Calculated properties

formula & space group & case & functional & result \\
\hline
Ta2WVS8 & P3m1 & Sb substituting for S (site 6 of 8), 1 in 24 & rVV10 & DOS near EF (about ±0.4 eV) 0.594 states/eV per atom; spin polarization near the Fermi level -8.06 %; total spin magnetic moment of the cell 2.969 μ_B; largest on-site spin moment 0.879 μ_B \\
YZnRhGe2 & I-4m2 & neutral Rh vacancy, 25-atom host supercell & r2SCAN+D3(BJ)-ATM & DOS near EF (about ±0.4 eV) 0.352 states/eV per atom \\
D019 WIr3 & P63/mmc & W-site Y, with 16.7% yttrium & PBEsol & DOS near EF (about ±0.4 eV) 0.474 states/eV per atom \\
Gd6FeBi2 & P-62m & - & r2SCAN & DOS near EF (about ±0.4 eV) 0.669 states/eV per atom; spin polarization near the Fermi level 8.19 %; largest on-site spin moment 7.540 μ_B \\